First-principles data

Calculations on Cu3InAlBi3 (P4/nmm) with r²SCAN+rVV10 yield a volume of 22 Å3/atom.
Calculations on KSiB3 (R-3m) with HSE06 yield a computed lowest direct bandgap of 3.26 eV.
With r²SCAN+U, we obtain for CsCu$_{6}$F$_{18}$ (P2/m) an incompressibility of 87 GPa.
With r²SCAN+U, we obtain for MgMn$_{2}$MoO$_{6}$ (Pna2$_{1}$) a density ρ of 4.68 g/cc and an E$_{hull}$ (compound itself excluded from the hull) of 58 meV per atom.